First-principles data

compound & system & functional & remark & base-10 log of the elementary-step rate constant, in s⁻¹, from the adsorbed initial state at 300 °C & base-10 log of the elementary-step rate constant, in s⁻¹, from the adsorbed initial state at 400 °C \\
\hline
α-cristobalite SiO₂(101) slab with 4.9 single Si–OH groups per square nanometer of surface & reaction B-O-H* + GaMe3 → B-O-GaMe2* + CH4 (next cycle's ligand exchange; following O-H* + BCl3 → O-BCl2* + HCl and then O-BCl2* + H2O → O-BCl(OH)* + HCl and then O-BCl(OH)* + H2O → O-B(OH)2* + HCl; the grafted B is bonded to one O of the surface), A_cell = 1.63 nm² & transition-state theory on rev-vdW-DF2//r2SCAN+rVV10 & r2SCAN+rVV10 missed its lab check on barriers & 5.9 & 6.9 \\